DFT-PBEsol gives WAlS₃O (space group P-1) (remark: doubtful: the cell and its end members may not have kept one structure) an energy of mixing ΔE_mix (reference states: WAlO₄ and WAlS₄, both in space group P21/c) of 180.1 meV/atom.